{"compound": "Ge2Sb2S5", "space_group": "No. 8", "system": "uniaxial [001] strain of +1.6%", "method": "r2SCAN meta-GGA", "remark": "doubtful: the cells may differ in a second way, such as a distortion that only some of them made, so their differences needn't come from the stated change", "energy relative to the unstrained cell [meV/atom]": -0.119, "uniaxial stress, positive in tension [GPa]": -0.723}
{"compound": "cubic antiperovskite Ca3SbN", "system": "uniaxial [110] strain of -1%", "method": "GGA-PBEsol", "energy relative to the unstrained cell [meV/atom]": 0.875, "uniaxial stress, positive in tension [GPa]": -1.273}
{"compound": "Ga2InN3", "space_group": "No. 164", "system": "uniaxial [11-20] strain of +1%", "method": "PET-OMat-S+D3(BJ) (machine-learned potential)", "energy relative to the unstrained cell [meV/atom]": 0.995, "uniaxial stress, positive in tension [GPa]": 2.869}
{"compound": "macedonite (PbTiO3)", "system": "uniaxial [110] strain of +1.6%", "method": "PET-OMat-S (machine-learned potential)", "remark": "doubtful: it relaxed to a cell whose proportions differ from the given one's by over 8%", "energy relative to the unstrained cell [meV/atom]": 1.781, "uniaxial stress, positive in tension [GPa]": 2.655}
{"compound": "LiGaAsCl", "space_group": "No. 24", "system": "+1% (010) biaxial strain", "method": "PET-MAD-S 1.6+D3(BJ) (machine-learned potential)", "energy relative to the unstrained cell [meV/atom]": 0.685, "mean in-plane stress, positive in tension [GPa]": 0.479}
{"compound": "ordered Sn0.75Ge0.25O2", "space_group": "No. 47", "system": "sheared by +1.5% between the [001] and [010] axes", "method": "revPBE+D3", "energy relative to the unstrained cell [meV/atom]": -0.363, "shear stress [GPa]": -0.098}
{"compound": "WMo3S6Te2", "space_group": "Imm2", "system": "+3% biaxial strain in the (010) plane", "method": "PET-OMAD-S+D3(BJ) (machine-learned potential)", "energy relative to the unstrained cell [meV/atom]": 24.69, "mean in-plane stress, positive in tension [GPa]": 6.776}
{"compound": "As3Sb", "space_group": "No. 6", "system": "uniaxial strain ∥ [001]: +1.6%, transverse dimensions constant", "method": "GGA-PBEsol", "energy relative to the unstrained cell [meV/atom]": 2.284, "uniaxial stress, positive in tension [GPa]": 1.904}
{"compound": "PtIn2", "space_group": "Fm-3m", "system": "+2% biaxial strain in the (001) plane, other dimensions held", "method": "PET-OMat-S (machine-learned potential)", "energy relative to the unstrained cell [meV/atom]": 9.463, "mean in-plane stress, positive in tension [GPa]": 3.204}
{"compound": "ordered Sc0.5In0.5N", "space_group": "No. 25", "system": "-0.75% (001) biaxial strain", "method": "GGA-PBEsol", "energy relative to the unstrained cell [meV/atom]": 1.859, "mean in-plane stress, positive in tension [GPa]": -3.136}
{"compound": "CeCu3GaAl", "space_group": "No. 10", "system": "+1.2% (010) biaxial strain", "method": "DFT-LDA", "energy relative to the unstrained cell [meV/atom]": 2.951, "mean in-plane stress, positive in tension [GPa]": 2.493}
{"compound": "GeSbSe", "space_group": "Pnna", "system": "+1.5% biaxial strain in the (001) plane, other dimensions held", "method": "PBE+D3(BJ)", "energy relative to the unstrained cell [meV/atom]": 3.113, "mean in-plane stress, positive in tension [GPa]": 1.183}